First-principles data

Within r²SCAN, the (55-7)/(-1-13) asymmetric tilt interface between two fcc Au grains in the Σ3 misorientation about [1-10] (remark: a lower structure may exist; may depend on the cell's size) is found to have a shortest Au-Au distance of 2.80 Å.